DFT results

At the PBEsol level, orthorhombic Hf2ZrNi4Si4 (space group Immm) (+1% uniaxial strain along [001]) shows a volume of 13.8 A^3/atom.
At the mTASK level, MnFeZrGe2 (space group I-4m2) shows a net magnetization of 1.14 μ_B/atom.
According to BEEF-vdW, cubic PtCo2 (space group Fd-3m) has a net magnetization of 1.32 μ_B/atom.
According to PBEsol, tetragonal VRuFe2 (space group P4/mmm) has a volume of 11.7 A^3/atom.
At the LAK level, tetragonal ordered Sn0.2Ge0.8Se0.6Te0.4 (space group I4mm) (+2% biaxial strain in the (110) plane) shows a conduction-band effective mass of 0.19 m₀.
According to PBEsol, hexagonal ScV2B6 (space group P6/mmm) (P6/mmm order with 50% unlike pairs) has a volume of 8.3 A^3/atom.
At the MACE-MPA-0 (machine-learned potential) level, tetragonal Ti5IrGa2 (space group I4/mmm) shows a Hill shear modulus of 42.67 GPa, a Young's modulus (Voigt–Reuss–Hill average) of 115.4 GPa, a C11 of 202.1 GPa, a C12 of 92.79 GPa, a C13 of 109.7 GPa and a C33 of 147.9 GPa.
At the PBEsol level, orthorhombic CaRhFeAsP (space group Imm2) (remark: doubtful: it relaxed to a cell whose proportions differ from the given one's by over 8%) shows a volume of 15.8 A^3/atom.
At the r²SCAN level, Ru4CoPt3Al8 (space group I4/mmm) shows a volume of 13.3 A^3/atom.
At the PBEsol level, tetragonal ScMnRh2 (space group P4/mmm) shows a volume of 14.7 A^3/atom.
According to r²SCAN, monoclinic TcPdO4 (space group P2_1/c) has a volume of 10.9 A^3/atom.
According to HSE06, orthorhombic ScCuAlSn (space group Pmmm) has a compression modulus of 87 GPa.
According to PBEsol+D3(BJ), trigonal RbNaGeF6 (space group P312) has a calculated minimum direct energy gap of 6.163 eV.
According to rVV10, C6H14N2 (space group P21/c) (+1.5% biaxial strain in the (001) plane) has a conduction-band effective mass of 1.37 m₀.
At the PBEsol level, orthorhombic ordered SrSn0.75Si0.25 (space group Pmm2) (+3% uniaxial strain along [001], other dimensions held) shows an electronic DOS in a window of about ±0.2 eV centered on the Fermi energy of 0.468 states/eV per atom, a total energy per atom referenced to zero strain of 5.690 meV per atom and a uniaxial stress (tension positive) of 1.833 GPa.
According to r2SCAN+rVV10, triclinic PdS2Br6 (space group P-1) (at 2 GPa) has a volume of 25.7 A^3/atom.